Computed values

Compound & Space group & Case & Functional & Result \\
\hline
trigonal In3Se2S & No. 156 & under an applied pressure of 3 GPa & PET-OMat-S+D3(BJ) (machine-learned potential) & Hill shear modulus 22.50 GPa; Hill-averaged Young's modulus 58.34 GPa; elastic stiffness coefficient c11 82.43 GPa; elastic stiffness coefficient c12 36.26 GPa; elastic stiffness coefficient c13 29.35 GPa; elastic stiffness coefficient c33 76.53 GPa \\
tetragonal Fe2Rh5Pd & No. 139 & - & MACE-MPA-0 (machine-learned potential) & Hill shear modulus 115.4 GPa; Hill-averaged Young's modulus 294.7 GPa; max. Γ phonon freq. (computed cell) 251.1 cm-1; Poisson's ratio (Voigt–Reuss–Hill average) 0.276; longitudinal wave velocity of the polycrystalline aggregate 5.883 km s⁻¹; isotropic aggregate VS 3.270 km s⁻¹ \\